Simulation summary

Within r2SCAN, Cu3VTe3S (space group R3m, No. 160) (at 300 kelvin) is found to have a cubic forces at classical thermal displacements percent of harmonic of 19, a four phonon percent of heat carrying phonons scattering of 10 and a tunnelling percent of conductivity of 1.